First-principles data

r²SCAN run on Pb3Y2MoO9 (#164) finished: heat of formation = -2.34 eV/atom
PBEsol run on Ga2InNAs2 (#156) finished: heat of formation = 0.03 eV/atom
PET-OMat-S (machine-learned potential) run on RbNaAg2Se2 (C2/m) finished: heat of formation = -0.60 eV/atom
LDA run on Fe3Ni2 (#123) finished: heat of formation = 0.00 eV/atom
AM05 run on BeCu3Te4 (#215) finished: heat of formation = -0.05 eV/atom
PBEsol run on CoRh2Se4 (#12) finished: heat of formation = -0.36 eV/atom
PBEsol run on MgBeGe2P4 (#82) finished: heat of formation = -0.24 eV/atom
PBEsol run on Zn4Se3S (#215) finished: heat of formation = -0.70 eV/atom
PBEsol run on As5P, nanosheet finished: heat of formation = 0.13 eV/atom
LDA run on Pt4AuNi5 (#123) (remark: doubtful) finished: heat of formation = -0.04 eV/atom
PBEsol run on BaMg2LaFe (P4/mmm) finished: heat of formation = 0.07 eV/atom
PET-MAD-S 1.6 (machine-learned potential) run on Rb2TeAt6 (#87) finished: heat of formation = -0.97 eV/atom
r²SCAN+D3(BJ) run on C2H4FNS (#2) finished: heat of formation = -0.41 eV/atom
LAK run on BaAgAsO4 (#112) finished: heat of formation = -1.79 eV/atom
LDA run on Cu2CoSe3 (#59) (remark: doubtful: it includes the strain energy of another functional's geometry) finished: heat of formation = -0.04 eV/atom
MS1 run on Ga3Al5N7P (#156) finished: heat of formation = -0.95 eV/atom